Computed values

compound & system & method & remark & Gibbs energy of reaction at 25 °C [kJ/mol] \\
\hline
H2O2 + InCl2(SbH2)(H2O) → H2O + InCl2(OSbH2)(H2O) (in water) & undissociated molecules at 1 mol/L in pure water, no explicit solvent & ωB97M-V/C-PCM//B3LYP-D4 & checked against only a few measurements & -264.0 \\